First-principles data

| Formula | Symmetry | Functional | Remark | Result |
|---|---|---|---|---|
| LiPtIn2 | Fm-3m | PBEsol + Boltzmann transport with electron-phonon scattering | the same calculation in r2SCAN missed its lab check on Hall coefficients for a constant mean free path | ordinary weak-field Hall coefficient at 295 K (negative if electron-like) 1.65 ×10⁻¹⁰ m³/C; phonon-limited Hall mobility at 295 K 15 cm²/(V s) |
| AlH/Al3Sc(111) with mixed Al/Sc termination | - | r2SCAN+rVV10//rev-vdW-DF2 | the same calculation in rev-vdW-DF2 missed its lab check | formation energy (against Al(s) and H2(g)) -0.18 eV |